{"formula": "orthorhombic FeCo4Pt6Cu", "sg": "Pmm2, orthorhombic", "xc": "r2SCAN meta-GGA", "lattice constant b [Å]": 5.428, "lattice constant c [Å]": 11.02, "density [g/cm³]": 15.63, "mean distance to the nearest neighbour [Å]": 2.641, "mean distance from Pt to its 12 nearest neighbours [Å]": 2.674}
{"formula": "orthorhombic Ga3Al3P2As4", "sg": "Pmm2, orthorhombic", "case": "Ge_Ga (next to 3 As and 1 P), 1/6 substitution", "xc": "r2SCAN meta-GGA", "remark": "doubtful", "lattice constant b [Å]": 11.97}
{"formula": "orthorhombic CuGeO3", "sg": "Pmma", "case": "Sb substituting for Ge, 25% Sb", "xc": "r2SCAN+D3(BJ)", "remark": "not the ground state", "lattice constant b [Å]": 3.012, "lattice constant c [Å]": 4.949, "mean distance from the doped site to its 4 nearest neighbours [Å]": 1.917}
{"formula": "orthorhombic SbVO4", "sg": "Pbcn, orthorhombic", "xc": "HSE06 hybrid DFT", "remark": "doubtful: two programs disagree under PBEsol", "lattice constant b [Å]": 12.34}
{"formula": "NaH2S2O4", "sg": "C2", "xc": "r2SCAN meta-GGA", "remark": "doubtful", "lattice constant b [Å]": 6.335}
{"formula": "monoclinic IrS2O8", "sg": "C2/m, monoclinic", "xc": "r2SCAN+D3(BJ)", "remark": "doubtful", "lattice constant b [Å]": 6.718}
{"formula": "triclinic TiN3Cl3", "sg": "P-1, triclinic", "xc": "r2SCAN+D3(BJ)", "remark": "doubtful", "lattice constant b [Å]": 6.618}
{"formula": "monoclinic Nb2Ru2Al", "sg": "C2/m, monoclinic", "xc": "r2SCAN meta-GGA", "lattice constant b [Å]": 5.431, "lattice constant c [Å]": 4.258, "density [g/cm³]": 8.450, "mean distance to the nearest neighbour [Å]": 2.566, "mean distance from Ru to its 10 nearest neighbours [Å]": 2.709}
{"formula": "orthorhombic Li2TaO3", "sg": "Fddd, orthorhombic", "case": "Cd_Li (site 1 of 2), 12.5% Cd-doped", "xc": "r2SCAN meta-GGA", "remark": "doubtful", "lattice constant b [Å]": 8.497}
{"formula": "triclinic BeSe17", "sg": "P1, triclinic", "xc": "rev-vdW-DF2", "lattice constant b [Å]": 7.092, "lattice constant c [Å]": 10.07}
{"formula": "orthorhombic AgNCO", "sg": "Cmcm, orthorhombic", "case": "Sc_Ag, 8.33% Sc-doped", "xc": "r2SCAN+rVV10", "lattice constant b [Å]": 10.78, "lattice constant c [Å]": 6.138, "mean distance from the doped site to its 2 nearest neighbours [Å]": 2.178}
{"formula": "monoclinic Nb2Mo2C3", "sg": "C2/m, monoclinic", "xc": "r2SCAN meta-GGA", "lattice constant b [Å]": 3.117}